hexagonal lanthanum(III) oxide in P-3m1, No. 164, complex formed by a vacant La site and a Sr dopant on a La site / DFT (r2SCAN) (remark: the host may rearrange around Sr_La–v_La(-2); the host may rearrange around v_La(-1)) / pair binding energy (positive means attraction) for Sr_La′ + Va_La′ -> (Sr_La–Va_La)′′ 0.17 eV
wurtzite aluminum nitride in P6_3mc, No. 186, complex formed by a vacant Al site and a Si dopant on an Al site / DFT (r2SCAN) (remark: v_Al can rearrange into a lower defect) / pair binding energy (positive means attraction) for Si_Al^{•} + Va_Al^{•} -> (Si_Al–Va_Al)^{••} -0.39 eV / pair binding energy (positive means attraction) for Si_Al^{•} + Va_Al^{×} -> (Si_Al–Va_Al)^{•} 0.27 eV / pair binding energy (positive means attraction) for Si_Al^{•} + Va_Al′ -> (Si_Al–Va_Al)^{×} 1.01 eV / pair binding energy (positive means attraction) for Si_Al^{•} + Va_Al′′ -> (Si_Al–Va_Al)′ 1.39 eV / pair binding energy (positive means attraction) for Si_Al^{•} + Va_Al′′′ -> (Si_Al–Va_Al)′′ 1.83 eV